HSE06 (partly with r²SCAN force constants) + T-matrix and Boltzmann transport predicts that Mg on B's site in zinc-blende BP (F-43m) (charge -1, no free-carrier scattering, 1e20 defects/cm³, 300 K, relaxation-time approximation) (remark: the same calculation in r2SCAN missed its lab check on dopants that give free carriers) has a phonon frequency (below which 50% of the heat is carried) of 2.9 THz and a phonon mean free path (below which 50% of the heat is carried) of 850 nm.

HSE06 (partly with r²SCAN force constants) + T-matrix and Boltzmann transport gives vanadium replacing In in zinc-blende InP (neutral, 2 unpaired electrons, 1e20 defects/cm³, 300 K, relaxation-time approximation) (remark: the same calculation in r2SCAN missed its lab check; leaves out scattering by the defect's spin or reorientation) a phonon frequency (below which 50% of the heat is carried) of 1.3 THz and a phonon mean free path (below which 50% of the heat is carried) of 600 nm.

HSE06 (partly with r²SCAN force constants) + T-matrix and Boltzmann transport predicts that a Fe interstitial defect (Fe<sub>i</sub>) in beta-Ga<sub>2</sub>O<sub>3</sub> (C2/m) (charge +1, 3 unpaired electrons, no free-carrier scattering, 1e20 defects/cm³, 300 K, relaxation-time approximation) (remark: the same calculation in r2SCAN missed its lab check on dopants that give free carriers; the defect's scattering is probably a little low; leaves out scattering by the defect's spin or reorientation; rough, as an atom is too loosely held to be harmonic) has a phonon frequency (below which 50% of the heat is carried) of 2.2 THz and a phonon mean free path (below which 50% of the heat is carried) of 50 nm.

r²SCAN + T-matrix and Boltzmann transport predicts that a Se substitutional (SeC) in diamond (C) (charge +2, no free-carrier scattering, 1e20 defects/cm³, 300 K, relaxation-time approximation) (remark: this method missed its lab check on dopants that give free carriers) has a phonon frequency (below which 50% of the heat is carried) of 8.9 THz and a phonon mean free path (below which 50% of the heat is carried) of 190 nm.

HSE06 (partly with r²SCAN force constants) + T-matrix and Boltzmann transport predicts that Zn on Si's site in diamond cubic Si (Fd-3m) (neutral, 2 unpaired electrons, 1e20 defects/cm³, 300 K, relaxation-time approximation) (remark: the same calculation in r2SCAN missed its lab check; leaves out scattering by the defect's spin or reorientation; rough, as its electronic state depends on the k-points) has a phonon frequency (below which 50% of the heat is carried) of 1.4 THz and a phonon mean free path (below which 50% of the heat is carried) of 1700 nm.

r²SCAN + T-matrix and Boltzmann transport gives W replacing Zn (WZn) in rhombohedral GaInZnO<sub>4</sub> (R3m) (ordered model, charge +4, no free-carrier scattering, 1e20 defects/cm³, 300 K, relaxation-time approximation) (remark: this method missed its lab check on dopants that give free carriers; the defect's scattering is probably a little low; the real, disordered material conducts heat much less well) a phonon frequency (below which 50% of the heat is carried) of 1.1 THz and a phonon mean free path (below which 50% of the heat is carried) of 390 nm.

r²SCAN + T-matrix and Boltzmann transport predicts that F replacing C (FC) in 4H-SiC (4H polytype, hexagonal (h) C site, charge +1, F relaxed off the site, no free-carrier scattering, 1e20 defects/cm³, 300 K, relaxation-time approximation) (remark: this method missed its lab check on dopants that give free carriers; the defect's scattering is probably a little low) has a phonon frequency (below which 50% of the heat is carried) of 2.4 THz and a phonon mean free path (below which 50% of the heat is carried) of 2100 nm.

HSE06 (partly with r²SCAN force constants) + T-matrix and Boltzmann transport predicts that Ti replacing Si (TiSi) in β-Si<sub>3</sub>N<sub>4</sub> (neutral, 1e20 defects/cm³, 300 K, relaxation-time approximation) (remark: the same calculation in r2SCAN missed its lab check; this method makes the pure crystal's conductivity far too high) has a phonon frequency (below which 50% of the heat is carried) of 3.4 THz and a phonon mean free path (below which 50% of the heat is carried) of 380 nm.

r²SCAN + T-matrix and Boltzmann transport gives In replacing Al (InAl) in α-Al<sub>2</sub>O<sub>3</sub> (R-3c) (neutral, 1e20 defects/cm³, 300 K, relaxation-time approximation) (remark: this method missed its lab check) a phonon frequency (below which 50% of the heat is carried) of 4.9 THz and a phonon mean free path (below which 50% of the heat is carried) of 38 nm.

r²SCAN + T-matrix and Boltzmann transport gives Al replacing Ga (AlGa) in cubic GaP (neutral, 1e20 defects/cm³, 300 K, relaxation-time approximation) (remark: this method missed its lab check) a phonon frequency (below which 50% of the heat is carried) of 1.9 THz and a phonon mean free path (below which 50% of the heat is carried) of 720 nm.

r²SCAN + T-matrix and Boltzmann transport gives Sn replacing Mg (SnMg) in rock-salt MgO (neutral, 1e20 defects/cm³, 300 K, relaxation-time approximation) (remark: this method missed its lab check) a phonon frequency (below which 50% of the heat is carried) of 6.3 THz and a phonon mean free path (below which 50% of the heat is carried) of 22 nm.

HSE06 (partly with r²SCAN force constants) + T-matrix and Boltzmann transport gives Co replacing B (CoB) in c-BN (charge -1, 3 unpaired electrons, no free-carrier scattering, 1e20 defects/cm³, 300 K, relaxation-time approximation) (remark: the same calculation in r2SCAN missed its lab check on dopants that give free carriers; the defect's scattering is probably a little low; leaves out scattering by the defect's spin or reorientation) a phonon frequency (below which 50% of the heat is carried) of 10 THz and a phonon mean free path (below which 50% of the heat is carried) of 110 nm.

HSE06 (partly with r²SCAN force constants) + T-matrix and Boltzmann transport gives Ti on In's site in zinc-blende InAs (F-43m) (charge +1, no free-carrier scattering, 1e20 defects/cm³, 300 K, relaxation-time approximation) (remark: the same calculation in r2SCAN missed its lab check on dopants that give free carriers; the defect's scattering is probably a little low) a phonon frequency (below which 50% of the heat is carried) of 0.98 THz and a phonon mean free path (below which 50% of the heat is carried) of 390 nm.

r²SCAN + T-matrix and Boltzmann transport predicts that interstitial Si in wurtzite AlN (P63mc) (charge +4, no free-carrier scattering, 1e20 defects/cm³, 300 K, relaxation-time approximation) (remark: this method missed its lab check on dopants that give free carriers; the defect's scattering is probably a little low; rough, as an atom is too loosely held to be harmonic) has a phonon frequency (below which 50% of the heat is carried) of 3.3 THz and a phonon mean free path (below which 50% of the heat is carried) of 360 nm.

r²SCAN + T-matrix and Boltzmann transport gives Cl replacing As (ClAs) in cubic BAs (F-43m) (neutral, 2 unpaired electrons, 1e20 defects/cm³, 300 K, relaxation-time approximation) (remark: this method missed its lab check; leaves out scattering by the defect's spin or reorientation) a phonon frequency (below which 50% of the heat is carried) of 2.6 THz and a phonon mean free path (below which 50% of the heat is carried) of 250 nm.

HSE06 (partly with r²SCAN force constants) + T-matrix and Boltzmann transport gives the Be vacancy in wurtzite BeO (charge -2, no free-carrier scattering, 1e20 defects/cm³, 300 K, relaxation-time approximation) (remark: the same calculation in r2SCAN missed its lab check on dopants that give free carriers; the defect's scattering is probably a little low; a lower structure may have been missed; this charge state may not be the stable one) a phonon frequency (below which 50% of the heat is carried) of 7.2 THz and a phonon mean free path (below which 50% of the heat is carried) of 68 nm.